| Formula | Symmetry | Method | Volume [Å³ per atom] |
|---|---|---|---|
| LaThVN4 | P21 | r2SCAN+rVV10 | 16 |
| Fe$_{6}$SiP$_{2}$ | P$\bar{6}$2m | PBE | 11 |